Simulation summary

amorphous InGaZnO4 with a low mass density of 4.75 g cm⁻³, O atom (neighbours Ga at 1.83 Å (which has 4 O), Zn at 2.03 Å (4 O), In at 2.17 Å (5 O)), pristine structure from quench run 7, 1 eV line broadening, absolute energy scale set by the measured peak of ZnO by LAK with a full core hole on r2SCAN geometries (remark: not checked against measurements; a learned potential made the glass) -> O K-edge XAS cross section at the maximum of the sole peak 1.08 Mb